DFT results

1. Eu3O(OH)4 (P-3m1, No. 164): HSE06 hybrid DFT calculated smallest direct gap 1.16 eV
2. CsGd(SO4)2 (R32, No. 155): HSE06 hybrid DFT calculated smallest direct gap 7.31 eV
3. C2H5ClN6PbS (P21/c): HSE06 hybrid DFT calculated smallest direct gap 4.14 eV, calculated E_gap with SO coupling 3.77 eV, calculated direct gap Eg,dir with spin-orbit coupling included 3.77 eV
4. AgCd2WO6 (C2/m): HSE06 hybrid DFT calculated smallest direct gap 2.01 eV, calculated E_gap with SO coupling 1.87 eV
5. Na6VBr8 (Fm-3m, No. 225): r2SCAN+U+rVV10 calculated smallest direct gap 3.16 eV
6. Na2MgH4 (I41/acd, No. 142): HSE06 hybrid DFT calculated smallest direct gap 4.66 eV, calculated E_gap with SO coupling 4.53 eV
7. Sr4GeTe5 (I4, No. 79): HSE06 hybrid DFT calculated smallest direct gap 2.75 eV, calculated E_gap with SO coupling 2.29 eV, calculated direct gap Eg,dir with spin-orbit coupling included 2.65 eV
8. Ca3HgBr8 (R-3m): HSE06 hybrid DFT calculated smallest direct gap 2.85 eV, calculated E_gap with SO coupling 2.79 eV, calculated direct gap Eg,dir with spin-orbit coupling included 2.79 eV
9. PrFe(CN)6·4H2O (Cmcm, No. 63): HSE06 hybrid DFT (remark: 4f levels left out) calculated smallest direct gap 3.03 eV
10. Tl3AgU2Se6 (C2/m): HSE06 hybrid DFT calculated smallest direct gap 1.77 eV
11. C14H26CuO20S2 (P-1, No. 2): HSE06 hybrid DFT calculated smallest direct gap 3.50 eV
12. ZrIrBi (F-43m): HSE06 hybrid DFT calculated smallest direct gap 0.91 eV, calculated E_gap with SO coupling 0.77 eV, calculated direct gap Eg,dir with spin-orbit coupling included 0.77 eV
13. Na3Nd2AcTe6 (C2/m, No. 12): HSE06 hybrid DFT (remark: 4f levels left out) calculated smallest direct gap 2.36 eV, calculated E_gap with SO coupling 1.66 eV, calculated direct gap Eg,dir with spin-orbit coupling included 2.25 eV
14. KMn(CO3)(PO4) (P21, No. 4): r2SCAN+U calculated smallest direct gap 2.27 eV
15. Tl3OBr (P63/mmc, No. 194): HSE06 hybrid DFT calculated smallest direct gap 1.84 eV, calculated E_gap with SO coupling 1.64 eV, calculated direct gap Eg,dir with spin-orbit coupling included 1.64 eV
16. BaSrPdF6 (Aea2): HSE06 hybrid DFT calculated smallest direct gap 4.04 eV, calculated E_gap with SO coupling 3.96 eV